PBEsol+DMFT run on Ni₂Zn₂Ge(10-10) surface (P-3m1), 3.4-Å-thick slab finished: largest lasting moment of a d shell in the paramagnet = 0.054 μB, largest instantaneous moment of a d shell = 0.923 μB, mass enhancement of the quasiparticles = 1.193
PBEsol+DMFT run on TaRu₃Al₂ (P4/mmm), Zr(Ta) center, 1 out of 4 finished: largest lasting moment of a d shell in the paramagnet = 0.089 μB, largest instantaneous moment of a d shell = 1.447 μB
PBEsol+DMFT run on TiMnAl₂ (P4/mmm) finished: largest lasting moment of a d shell in the paramagnet = 2.673 μB, largest instantaneous moment of a d shell = 3.036 μB
PBEsol+DMFT run on CoPd₂(110) surface (Immm), 10.9-Å-thick slab finished: largest lasting moment of a d shell in the paramagnet = 1.931 μB, largest instantaneous moment of a d shell = 2.021 μB
PBEsol+DMFT run on Y₂MnSnO₆ (R3), neutral V(O) center (site 2 of 2), simulation box of 40 atoms finished: largest lasting moment of a d shell in the paramagnet = 4.828 μB, largest instantaneous moment of a d shell = 4.846 μB
PBEsol+DMFT run on trimanganese silicide (Mn₃Si) (Fm-3m), Bi(Si) center, 25% Bi-doped (remark: doubtful: the result may owe much to the strain of another method's geometry) finished: largest lasting moment of a d shell in the paramagnet = 3.024 μB, largest instantaneous moment of a d shell = 3.292 μB
PBEsol+DMFT run on silver indium selenide (AgInSe₂) (R-3m), Co(Ag) center, 1 out of 7 finished: largest lasting moment of a d shell in the paramagnet = 1.104 μB, largest instantaneous moment of a d shell = 1.550 μB
PBEsol+DMFT run on SrRuAgP (P4/nmm), neutral V(Ru) center, simulation box of 32 atoms finished: largest lasting moment of a d shell in the paramagnet = 0.087 μB, largest instantaneous moment of a d shell = 1.432 μB
PBEsol+DMFT run on Hf2TaNbCr2N6 (C2) finished: largest lasting moment of a d shell in the paramagnet = 2.027 μB, largest instantaneous moment of a d shell = 2.550 μB
PBEsol+DMFT run on HfRuCo₂B (P2/m) finished: largest lasting moment of a d shell in the paramagnet = 0.294 μB, largest instantaneous moment of a d shell = 1.444 μB
PBEsol+DMFT run on Ti₁₇PbO₁₈ (R3m) finished: largest lasting moment of a d shell in the paramagnet = 0.082 μB, largest instantaneous moment of a d shell = 1.502 μB
PBEsol+DMFT run on SrCo₂Sb₂(101) surface (I4/mmm), 8.0-Å-thick slab finished: largest lasting moment of a d shell in the paramagnet = 1.225 μB, largest instantaneous moment of a d shell = 1.672 μB, mass enhancement of the quasiparticles = 2.900
PBEsol+DMFT run on C54-titanium disilicide finished: largest lasting moment of a d shell in the paramagnet = 0.080 μB, largest instantaneous moment of a d shell = 1.637 μB
PBEsol+DMFT run on ZrNiBi (F-43m) finished: largest lasting moment of a d shell in the paramagnet = 0.035 μB, largest instantaneous moment of a d shell = 0.967 μB
PBEsol+DMFT run on barium vanadium sulfide (BaVS₃), (110) surface slab, around 11 Å in thickness finished: largest lasting moment of a d shell in the paramagnet = 0.926 μB, largest instantaneous moment of a d shell = 1.901 μB, mass enhancement of the quasiparticles = 1.910
PBEsol+DMFT run on Mn₂FeGe₃ (Cmmm) finished: largest lasting moment of a d shell in the paramagnet = 1.961 μB, largest instantaneous moment of a d shell = 2.602 μB